1. Si(100)-(2×1):Cl with one Cl on each dimer atom, etch step (*Si)2(*SiCl)Si• + F2(g) → (*Si)2(*SiCl)SiF + F(g) (the dangling bond taking F from F2), surface area of 1.18 nm² per cell: rev-vdW-DF2//r2SCAN+rVV10 (remark: r2SCAN+rVV10 missed its lab check on barriers; its electronic state is in doubt; no saddle was found; other bonds change too; semilocal DFT tends to lower or remove radicals' barriers) highest overall barrier between any state and a later state, with the desorption step counted 3.77 eV
2. α-cristobalite SiO2(101) terminated by 4.9 non-geminal single silanol groups per nm², reaction Y-O-H* + Hf(NMe2)4 → Y-O-Hf(NMe2)3* + HNMe2 (next cycle's ligand exchange; following O-H* + YCp3 → O-Y(C5H5)2* + CpH and then O-Y(C5H5)2* + H2O → O-Y(C5H5)(OH)* + CpH and then O-Y(C5H5)(OH)* + H2O → O-Y(OH)2* + CpH; the grafted Y is bonded to three O and one OH of the surface), A = 1.63 nm² per surface cell: rev-vdW-DF2//r2SCAN+rVV10 (remark: r2SCAN+rVV10 missed its lab check on barriers; a barrierless path may exist; a lower path may exist; a surface group had already gained or lost an atom, unlike in the equation; includes a rearrangement after desorption; the reference surface relaxed to a lower form; the starting fragment isn't quite the equation's) energetic span δE, max(Ej − Ei) with state j after state i, desorption included 0.19 eV
3. inward diffusion of H at the Ru(10-10) surface, 1.4 H atoms/nm², from its most stable site on the surface to that up to 2.15 Å deep: RPBE on rescaled rev-vdW-DF2 geometries overall ΔE‡ (no ZPE correction) 1.12 eV
4. hydroxylated HfO2(-111) in the monoclinic phase, with terminal OH at 2.3 per nm², bridging OH at 2.3 per nm² and H2O at 2.3 per nm², etch step *Hf + *OH + HCl(g) + H2O(g) → *Hf-Cl + H2O(g) + H2O(g) (HCl turning OH into H2O, with H2O as the proton's relay), surface area of 1.31 nm² per cell: rev-vdW-DF2//r2SCAN+rVV10 (remark: not checked against measurements; no saddle was found; the barrier from the intact adsorbed state is unknown) highest overall barrier between any state and a later state, with the desorption step counted 1.42 eV
5. N migration at Rh(100) (toward the bulk), 1.7 × 10¹⁴ N atoms/cm², migration from the most favorable site no deeper than 2.15 Å to the most favorable one 2.15–4.3 Å deep: r2SCAN+rVV10 on rescaled rev-vdW-DF2 geometries overall ΔE‡ (no ZPE correction) 2.06 eV